NiPt2Y3 [P2_1/m, monoclinic] was studied in MACE-MPA-0 (machine-learned potential), where its compression modulus equals 92 GPa.